First-principles data

## tellurantimony (antimony tritelluride), point defect As_i
r²SCAN+rVV10 results
distance from the As atom to its nearest neighbour, Te (charge -1): 2.56 Å

## 2H-MoTe2 in P63/mmc, As on Mo's site
DD-RSH-CAM results
distance from the As atom to its nearest neighbour, Te (charge +1): 2.69 Å
displacement of the As atom from the lattice site (charge +1): 1.01 Å
distance from the As atom to its nearest neighbour, Te (charge 0): 2.68 Å
displacement of the As atom from the lattice site (charge 0): 0.98 Å
distance from the As atom to its nearest neighbour, Te (charge -1): 2.68 Å
displacement of the As atom from the lattice site (charge -1): 0.95 Å